{"formula": "RbNa₂NiO₂ (rubidium sodium nickel oxide)", "sg": "I4/mmm", "xc": "r²SCAN", "largest atomic magnetic moment [μ_B]": 0.81, "μ_0M [T]": 0.12}
{"formula": "(S₄)(BBr₄)₂", "sg": "P1̄", "xc": "r2SCAN+rVV10", "net magnetization [μB per atom]": 0.00}